Simulation summary

When lithium gallium hydride (No. 63) is calculated with r2SCAN+rVV10, the crystal density is 2.15 g/cm³, the signed distance to the hull of all other phases (positive above) is 10 meV per atom and the cohesion energy is 2.49 eV per atom. We ran r2SCAN+rVV10 on CaBa5C12O12N12 (No. 2) and found that its crystal density is 3.80 g/cm³, its signed distance to the hull of all other phases (positive above) is 5 meV per atom and its cohesion energy is 6.12 eV per atom. We ran r2SCAN+D4 on AgAuCl4 (C2/c) and found that its crystal density is 5.08 g/cm³ and its signed distance to the hull of all other phases (positive above) is 12 meV per atom. When Li2ZrO3 (C2/m) is calculated with r2SCAN+rVV10, the crystal density is 4.16 g/cm³ and the cohesion energy is 5.92 eV per atom. In experiments on Li2ZrO3 (C2/c), the density is 4.15 g/cm³. When Th2La (No. 164) is calculated with r2SCAN, the crystal density is 9.97 g/cm³, the signed distance to the hull of all other phases (positive above) is 13 meV per atom, the cohesion energy is 5.26 eV per atom and the DOS at the Fermi level is 1.32 per eV per atom. We ran r2SCAN+rVV10 on Ba10N5Br4Cl (No. 166) and found that its crystal density is 5.24 g/cm³, its signed distance to the hull of all other phases (positive above) is 0 meV per atom and its cohesion energy is 4.20 eV per atom. When CaNa2SiS4 (No. 7) is calculated with r2SCAN+rVV10, the crystal density is 2.30 g/cm³ and the cohesion energy is 4.16 eV per atom. When HgK4P2 (No. 166) is calculated with r2SCAN+rVV10, the crystal density is 2.84 g/cm³, the signed distance to the hull of all other phases (positive above) is -52 meV per atom and the cohesion energy is 2.13 eV per atom. We ran r2SCAN on Li3S (No. 176) and found that its crystal density is 1.44 g/cm³, its cohesion energy is 2.94 eV per atom and its DOS at the Fermi level is 0.072 per eV per atom. When PdTi6I (No. 200) is calculated with PBE, the crystal density is 6.36 g/cm³, the signed distance to the hull of all other phases (positive above) is 182 meV per atom, the cohesion energy is 4.72 eV per atom and the DOS at the Fermi level is 0.98 per eV per atom. We ran r2SCAN+rVV10 on AuTe2I (No. 51) and found that its crystal density is 7.76 g/cm³, its cohesion energy is 2.69 eV per atom and its DOS at the Fermi level is 0.082 per eV per atom. When potassium manganese chloride (No. 221) is calculated with r2SCAN+U+rVV10, the crystal density is 2.68 g/cm³ and the signed distance to the hull of all other phases (positive above) is 28 meV per atom. When KMnCl3 (tetragonal perovskite) is measured, the density is 2.67 g/cm³ (flotation in toluene). We ran r2SCAN+rVV10 on copper(I) telluride (No. 164) and found that its crystal density is 7.54 g/cm³, its signed distance to the hull of all other phases (positive above) is 30 meV per atom, its cohesion energy is 3.62 eV per atom and its DOS at the Fermi level is 0.14 per eV per atom. In the lab, Cu2Te (hexagonal, P6/mmm) shows a density of 7.27 g/cm³. In the lab, Cu2Te (phase not stated) shows a cohesive energy of 3.18 eV per atom (heats of formation). We ran r2SCAN on RbPN2 (No. 122) and found that its crystal density is 4.58 g/cm³, its signed distance to the hull of all other phases (positive above) is 27 meV per atom and its cohesion energy is 4.06 eV per atom. We ran r2SCAN on magnesium niobate (No. 147) and found that its crystal density is 4.85 g/cm³, its signed distance to the hull of all other phases (positive above) is 90 meV per atom and its cohesion energy is 6.42 eV per atom. In the lab, MgNb2O6 (magnocolumbite, Pbcn) shows a density of 4.99 g/cm³. When PdTeSe (P-3m1) is calculated with r2SCAN+rVV10, the crystal density is 7.81 g/cm³, the signed distance to the hull of all other phases (positive above) is 26 meV per atom, the cohesion energy is 3.53 eV per atom and the DOS at the Fermi level is 0.43 per eV per atom. We ran r2SCAN on NpMgLi3O6 (No. 5) and found that its crystal density is 5.44 g/cm³, its signed distance to the hull of all other phases (positive above) is 62 meV per atom and its cohesion energy is 5.09 eV per atom. We ran r2SCAN on NbHfP (No. 62) (non-spin-polarized) and found that its crystal density is 10.00 g/cm³, its cohesion energy is 6.52 eV per atom and its DOS at the Fermi level is 0.449 per eV per atom. When BeZn4O5 (No. 82) is calculated with r2SCAN, the crystal density is 5.50 g/cm³, the signed distance to the hull of all other phases (positive above) is 33 meV per atom and the cohesion energy is 4.26 eV per atom. When BeAsH (No. 160) is calculated with PBE, the crystal density is 2.60 g/cm³, the signed distance to the hull of all other phases (positive above) is 222 meV per atom and the cohesion energy is 2.88 eV per atom. We ran r2SCAN on AlLaSi (No. 109) and found that its crystal density is 4.67 g/cm³, its signed distance to the hull of all other phases (positive above) is -56 meV per atom, its cohesion energy is 4.81 eV per atom and its DOS at the Fermi level is 0.11 per eV per atom. When Pt4SrSi4 (No. 97) is calculated with r2SCAN, the crystal density is 9.84 g/cm³, the cohesion energy is 5.52 eV per atom and the DOS at the Fermi level is 0.234 per eV per atom. We ran r2SCAN on PdMg6 (No. 139) and found that its crystal density is 2.90 g/cm³, its signed distance to the hull of all other phases (positive above) is 40 meV per atom, its cohesion energy is 2.26 eV per atom and its DOS at the Fermi level is 0.40 per eV per atom. When Li4Be2AlGe (P-6m2) is calculated with r2SCAN, the crystal density is 1.98 g/cm³, the cohesion energy is 2.76 eV per atom and the DOS at the Fermi level is 0.184 per eV per atom.